Computed values

B4 MgO, [0001] axis strained uniaxially by +0.8% / DFT-PBEsol / lowest optical-branch frequency at the BZ center (negative for an imaginary mode): 186.5 cm^-1